| Compound | Symmetry | Case | Method | Number of surviving As vacancies | Number of surviving Ga vacancies | Total number of atoms left in interstitial, off-lattice or antisite positions | Like-atom replacement count | Distance between the initial and final positions of the primary knock-on atom (PKA) [Å] |
|---|---|---|---|---|---|---|---|---|
| GaAs (gallium arsenide) | F$\bar{4}$3m | As primary knock-on atom (PKA), bonded to 4 Ga, 144-atom cell at 0 K, kicked about 3° off [111], 68° from pointing at a bonded neighbour, on a line that passes 2.1 Å from the Ga atom 4.2 Å ahead, one trajectory after a recoil of 11.9 eV | r2SCAN molecular dynamics | 1 | 0.00 | 2 | 0.00 | 4.2 |